Simulation summary

Task: estimate the GGA-PBEsol result for Ga2Mn2Sc2C (#12).
Answer: near-Fermi-level density of states (DOS, window half-width ≈ 0.2 eV) 0.597 states/eV per atom, modulus of rigidity (Hill average) 70.15 GPa, Young's modulus E in the Hill approximation 180.0 GPa, Voigt-Reuss-Hill Poisson ratio ν_VRH 0.283, longitudinal acoustic velocity (polycrystalline average) 6.265 km s⁻¹ and polycrystalline transverse sound velocity 3.446 km s⁻¹

Task: estimate the r²SCAN result for neutral interstitial B in RuY8 (#189) (Y-rich limit, 27-atom supercell).
Answer: defect formation enthalpy ΔHf 0.17 eV

Task: estimate the GGA-PBEsol result for the (110) facet of IrGe2 (#225) (thickness t = 12.5 Å).
Answer: surface formation energy 1.21 J m-2

Q: What does r2SCAN-L give for an In dopant on a Si site (site 4 of 7) in GeSi7C7Sn (#156) (1-in-21 replacement) (remark: doubtful: it includes the strain energy of another functional's geometry)?
A: The substitutional energy is -0.09 eV.

Q: What does r²SCAN give for Al3CuCo2 (#123)?
A: The near-Fermi-level density of states (DOS, window half-width ≈ 0.4 eV) is 0.369 states/eV per atom.

Q: What does MGGAC give for InCdRbI6 (#149)?
A: The me* is 1.02 m_0.

Task: estimate the HISS result for an Ag dopant on a Mn site (next to 6 Al and 6 Mn) in gamma2-Al8Mn5 (1-in-10 replacement).
Answer: near-Fermi-level density of states (DOS, window half-width ≈ 0.4 eV) 0.329 states/eV per atom, spin polarization near EF -22.22 % and maximum local spin moment 3.924 μB

Q: What does revTPSS give for the (11-20) facet of Sn2SrTe3 (#164) (thickness t = 11.3 Å) (remark: doubtful: it includes the strain energy of another functional's geometry)?
A: The surface formation energy is 0.43 J m-2.

Task: estimate the optB86b-vdW result for Ni6AuZn5 (P2/m).
Answer: near-Fermi-level density of states (DOS, window half-width ≈ 0.4 eV) 0.441 states/eV per atom

Task: estimate the TASK result for a Cd dopant on a vanadium site in indium orthovanadate-V (1-in-4 replacement).
Answer: net μ_spin per cell 3 μB and maximum local spin moment 0.470 μB

Q: What does r²SCAN give for the (100) facet of ZnCd4S4Se (#44) (thickness t = 8.1 Å)?
A: The surface formation energy is 0.43 J m-2.

Q: What does PBEsol+DMFT give for MoWVSnS8 (Cm)?
A: The maximum PM-phase persistent d-shell moment is 0.938 μB, the max. d-shell μ_inst is 1.933 μB and the quasiparticle mass renormalisation is 2.005.

Task: estimate the r²SCAN result for an I dopant on a Cl site (next to 6 Cs) in Ag2Cs3Cl3Br2 (#69) (1-in-9 replacement).
Answer: unit cell dimension a 7.402 Å, lattice constant b 7.433 Å, lattice parameter c 27.52 Å, mean distance between the dopant and its 6 nearest neighbours 3.843 Å and relative change in volume per atom 1.666 %

Q: What does HSE give for a neutral Nb-on-Ag antisite defect in AgCo3Nb2 (#40) (36-atom supercell)?
A: The near-Fermi-level density of states (DOS, window half-width ≈ 0.4 eV) is 0.574 states/eV per atom, the spin polarization near EF is 6.98 %, the net μ_spin per cell is 34.04 μB and the maximum local spin moment is 2.045 μB.

Q: What does rMS-RPBEl give for a two-dimensional crystal of TiHf2Te6 (#148) (1 ML) (remark: doubtful: it includes the strain energy of another functional's geometry)?
A: The heat of formation is -0.82 eV atom⁻¹.

Task: estimate the r²SCAN result for Cu3Li (#166).
Answer: volume 11.5 Å^3/atom